Calculated properties

## pristine α-Al₂O₃(0001), ordered monolayer of the carboxylic acid C3H6O2 (R-COOH → RCOO* + H*, R = ethyl, H* on a surface anion), 5.11 molecules per square nanometre, with 1 in the computational cell
optB88-vdW on rev-vdW-DF2 geometries results
remark: not checked against measurements
energy of reaction per attached molecule starting from the unfunctionalised substrate and the gas (negative if downhill): -2.50 eV

## pristine (110) facet of W, ordered monolayer of the phosphonic acid C11H25O3P (R-PO(OH)2 → RPO3H* + ½ H2, R = undecyl), 3.54 molecules per square nanometre, with 1 in the computational cell
r2SCAN+rVV10 on rev-vdW-DF2 geometries results
remark: not checked against measurements
energy of reaction per attached molecule starting from the unfunctionalised substrate and the gas (negative if downhill): -3.69 eV
bare-substrate work function: 5.02 eV

## pristine (110) facet of Mo, ordered monolayer of the phosphonic acid C11H25O4P (R-PO(OH)2 → RPO3H* + ½ H2, R = 11-hydroxyundecyl), 4.09 molecules per square nanometre, with 2 in the computational cell
BEEF-vdW on rev-vdW-DF2 geometries results
remark: not checked against measurements
energy of reaction per attached molecule starting from the unfunctionalised substrate and the gas (negative if downhill): -2.92 eV
bare-substrate work function: 4.80 eV

## bare TiN(100), ordered monolayer of the alkyne C6H10 (R-C≡CH → RCC* + ½ H2, R = butyl), 3.74 molecules per nm², 1 per cell
rev-vdW-DF2 results
remark: not checked against measurements
energy of reaction per attached molecule starting from the unfunctionalised substrate and the gas (negative if downhill): -0.65 eV
grafting energy per unit area from the vapour onto the ungrafted surface (negative = favourable): -2.4 eV/nm²
bare-substrate work function: 3.20 eV

## pristine (111) facet of Cu, ordered monolayer of the carboxylic acid C12H24O2 (R-COOH → RCOO* + ½ H2, R = undecyl), 3.64 molecules per square nanometre, with 1 in the computational cell
rev-vdW-DF2 results
remark: not checked against measurements
energy of reaction per attached molecule starting from the unfunctionalised substrate and the gas (negative if downhill): -1.43 eV
grafting energy per unit area from the vapour onto the ungrafted surface (negative = favourable): -5.2 eV/nm²
bare-substrate work function: 5.07 eV

## pristine (0001) facet of Ru, ordered monolayer of the carboxylic acid C13H23F3O2 (R-COOH → RCOO* + ½ H2, R = 12,12,12-trifluorododecyl), 3.17 molecules per square nanometre, with 1 in the computational cell
rev-vdW-DF2 results
remark: not checked against measurements
energy of reaction per attached molecule starting from the unfunctionalised substrate and the gas (negative if downhill): -2.24 eV
grafting energy per unit area from the vapour onto the ungrafted surface (negative = favourable): -7.1 eV/nm²
bare-substrate work function: 5.34 eV

## bare monoclinic WO3(001), ordered monolayer of the carboxylic acid C7H6O2 (R-COOH → RCOO* + H*, R = phenyl, H* on a surface anion), 1.84 molecules per nm², 1 per cell
optB88-vdW on rev-vdW-DF2 geometries results
remark: not checked against measurements; protons moved, so the layer isn't quite the equation's product
energy of reaction per attached molecule starting from the unfunctionalised substrate and the gas (negative if downhill): -1.58 eV

## pristine (110) facet of Ta, ordered monolayer of the thiol C6H6S (R-SH → RS* + ½ H2, R = phenyl), 4.35 molecules per square nanometre, with 2 in the computational cell
r2SCAN+rVV10 on rev-vdW-DF2 geometries results
remark: not checked against measurements
energy of reaction per attached molecule starting from the unfunctionalised substrate and the gas (negative if downhill): -3.39 eV
bare-substrate work function: 5.01 eV